HSE06 predicts that a B-for-Ga substitution next to a Ga-site vacancy in GaAs (charge -1, spin 1, about Cs symmetry, nucleus: As with 3 Ga at 2.44 to 2.46 Å, 3.78 Å from the atom with the most spin, mean of 2 alike) (remark: the isotropic part lacks core polarization; in a test radical the isotropic part was over 25% off the all-electron value) has a ⁷⁵As principal hyperfine coupling constant of smallest magnitude of 165 MHz, an intermediate-magnitude principal value of the ⁷⁵As hyperfine tensor of 169 MHz and a ⁷⁵As A-tensor principal value A3 (ordered by increasing magnitude) of 347 MHz. HSE06 predicts that an As-for-Si substitution next to a vanadium-for-Si substitution in 4H-SiC (space group P6_3mc) (4H polytype, charge +1, spin 1/2, on the hexagonal site of Si and the quasi-cubic site of Si, about Cs symmetry, nucleus: As with 4 C at 1.91 to 1.93 Å, part of the defect, 3.17 Å from the atom with the most spin) (remark: the isotropic part lacks core polarization; in a test radical the isotropic part was over 25% off the all-electron value) has a ⁷⁵As principal hyperfine coupling constant of smallest magnitude of 115 MHz, an intermediate-magnitude principal value of the ⁷⁵As hyperfine tensor of 116 MHz and a ⁷⁵As A-tensor principal value A3 (ordered by increasing magnitude) of 136 MHz.